Simulation summary

## gaseous Si(NEt2)(OMe)2, name: (diethylamido)dimethoxosilicon
binary-encounter-Bethe (BEB) theory on G0W0 levels//ωB97X-D3(BJ) results
remark: not checked against measurements
electron energy at the peak of the ionization cross section: 76 eV